With MACE-MPA-0+D3(BJ) (machine-learned potential), we obtain for the Ruddlesden–Popper KLaTiO4 (100) surface (5.7-Å-thick slab) a surface energy of 1.18 J/m². With GGA-PBEsol, we obtain for the hcp copper (0001) surface (4.1-Å-thick slab) a surface energy of 1.57 J/m². Experimentally, Cu (Fm-3m) has a mean surface energy of 1.78 J/m². With SevenNet-l3i5 (machine-learned potential), we obtain for the (0001) surface of corundum-type In2O3 [R-3c] (4.9 Å film) a surface energy of 1.04 J/m². Calculations on the tetragonal IrPd2NiGe2 (001) surface [P-4m2] (6.4-Å-thick slab) with LDA (remark: doubtful: it includes the strain energy of another functional's geometry) yield a surface energy of 1.61 J/m². Calculations on the beta-elemental tin (110) surface (10.5-Å-thick slab) with r²SCAN (remark: doubtful: it includes the strain energy of another functional's geometry) yield a surface energy of 0.54 J/m². When Sn (I41/amd) is measured, the mean surface energy is 0.68 J/m² (solid at melting point). Calculations on the rock-salt hafnium(IV) carbide (110) surface (9.7-Å-thick slab) with GGA-PBEsol (remark: doubtful: it includes the strain energy of another functional's geometry) yield a surface energy of 3.95 J/m². In experiments on HfC (phase not stated), the mean surface energy is 1.825 J/m² (1773 K, multiphase equilibrium). With r²SCAN, we obtain for the tetragonal ordered PbS0.5Se0.5 (110) surface [P4mm] (15.3-Å-thick slab) a surface energy of 0.24 J/m². Calculations on the monoclinic Ni3Sn4 (001) surface [C2/m] (5.0-Å-thick slab) with GGA-PBEsol yield a surface energy of 1.02 J/m². Calculations on the γ-titanium monoaluminide (110) surface [P4/mmm] (17.9-Å-thick slab) with PET-OMAD-S (machine-learned potential) yield a surface energy of 1.79 J/m². Calculations on the (110) surface of CoCuAl [F-43m] (3.9 Å film) with GGA-PBE (remark: doubtful: it includes the strain energy of another functional's geometry) yield a surface energy of 1.31 J/m². With LAK, we obtain for the tetragonal ordered Na2S0.5Se0.5 (101) surface [P4/mmm] (15.3-Å-thick slab) (remark: doubtful: it includes the strain energy of another functional's geometry) a surface energy of 0.30 J/m². Calculations on the (11-20) surface of θ-TaN [P-6m2] (4.4 Å film) with WC (remark: doubtful: it includes the strain energy of another functional's geometry) yield a surface energy of 3.74 J/m². Calculations on the (10-10) surface of wurtzite AlP [P63mc] (10.1 Å film) with PET-OMat-S (machine-learned potential) yield a surface energy of 0.79 J/m². Calculations on the trigonal tellurium (10-11) surface [P3121] (8.4-Å-thick slab) with revPBE (remark: doubtful: it includes the strain energy of another functional's geometry) yield a surface energy of 0.35 J/m². Calculations on the CsCl-type ScAg (110) surface (9.7-Å-thick slab) with LDA (remark: doubtful: it includes the strain energy of another functional's geometry) yield a surface energy of 1.33 J/m². Calculations on the C49 zirconium disilicide (001) surface (7.3-Å-thick slab) with r2SCAN+rVV10 (remark: doubtful: it includes the strain energy of another functional's geometry) yield a surface energy of 1.78 J/m². With r²SCAN, we obtain for the orthorhombic Ni2AlAs (100) surface [Pmn21] (10.6-Å-thick slab) (remark: doubtful: it includes the strain energy of another functional's geometry) a surface energy of 1.57 J/m². With GGA-PBEsol, we obtain for the cubic FeIr3 (111) surface [Pm-3m] (4.3-Å-thick slab) (remark: doubtful) a surface energy of 2.77 J/m². With r²SCAN, we obtain for the orthorhombic NbWSi4 (100) surface [Cmmm] (9.1-Å-thick slab) a surface energy of 2.25 J/m². Calculations on the chalcopyrite MgSnAs2 (110) surface [I-42d] (6.5-Å-thick slab) with PET-OMat-S+D3(BJ) (machine-learned potential) yield a surface energy of 0.75 J/m². With r²SCAN, we obtain for the cubic Li2IrGa (110) surface [F-43m] (6.3-Å-thick slab) (remark: doubtful: it includes the strain energy of another functional's geometry) a surface energy of 1.13 J/m². With GGA-PBE, we obtain for the orthorhombic InGa2P2As (100) surface [Imm2] (8.1-Å-thick slab) a surface energy of 0.56 J/m². Calculations on the antifluorite disodium telluride (111) surface (4.1-Å-thick slab) with LDA yield a surface energy of 0.25 J/m². With MACE-MPA-0 (machine-learned potential), we obtain for the trigonal Ni2AuIn2 (11-20) surface [P3m1] (6.4-Å-thick slab) a surface energy of 0.92 J/m². With PET-OMat-S (machine-learned potential), we obtain for the cubic palladium (001) surface [Fm-3m] (5.8-Å-thick slab) a surface energy of 1.49 J/m². In experiments on Pd (fcc, Fm-3m), the mean surface energy is 2.1 J/m². With PET-MAD-S 1.6 (machine-learned potential), we obtain for the tetragonal Cu4TiS4 (001) surface [I-42m] (21.4-Å-thick slab) a surface energy of 0.30 J/m². Calculations on the orthorhombic PtSn4 (110) surface [Ccce] (5.6-Å-thick slab) with SevenNet-l3i5 (machine-learned potential) yield a surface energy of 0.39 J/m². Calculations on the WC-type niobium(III) nitride (11-20) surface [P-6m2] (10.4-Å-thick slab) with vdW-DF (remark: doubtful: it includes the strain energy of another functional's geometry) yield a surface energy of 2.92 J/m². Calculations on the hexagonal Hg3Li (0001) surface [P63/mmc] (12.0-Å-thick slab) with GGA-PBEsol (remark: doubtful: it includes the strain energy of another functional's geometry) yield a surface energy of 0.59 J/m². Calculations on the orthorhombic ordered W0.5Mo0.5 (001) surface [Imma] (8.9-Å-thick slab) with r²SCAN yield a surface energy of 3.28 J/m². Calculations on the orthorhombic TiWAl4 (010) surface [Amm2] (7.6-Å-thick slab) with GGA-PBEsol yield a surface energy of 1.91 J/m². With PET-OMat-S (machine-learned potential), we obtain for the monoclinic NaY2ScS4 (010) surface [C2/m] (7.7-Å-thick slab) a surface energy of 0.90 J/m².